{"compound": "SiO2 (amorphous, surface OH: 4.1 nm⁻²)", "system": "band of the scissor of CH2 bonded to two C (one mode per cell) at the reacting site before the step O-H* + O-Ru(EtCp)* → (O)2Ru* + EtCpH (earlier: Ru(EtCp)(dmpd) binds at O-H and loses dmpd as Hdmpd; dmpd = 2,4-dimethylpentadienyl), lateral cell size 1.5 nm²", "method": "rev-vdW-DF2", "remark": "not checked against measurements; one small patch, and a learned potential made the glass", "infrared intensity (per cell, field normal to the surface) [km/mol]": 2.0}